First-principles data

- scandium germanide (Sc$_2$Ge) (P6$_3$/mmc): SevenNet-l3i5 (machine-learned potential) lowest optical phonon at the zone centre (negative if imaginary) 74.33 cm⁻¹
- lanthanum manganese cobalt phosphide (LaMnCoP$_2$) (I$\bar{4}$m2), at the lattice parameters of SrMnCoP$_2$: HSE06 computed band gap 0.00 eV
- strontium oxide (SrO) (Pm$\bar{3}$m): HSE06 computed band gap 4.30 eV; vs measured: SrO (rock-salt, Fm-3m): band gap = 5.9 eV
- Ni$_2$CuSn intermetallic (I4/mmm): LDA lowest optical phonon at the zone centre (negative if imaginary) 149.4 cm⁻¹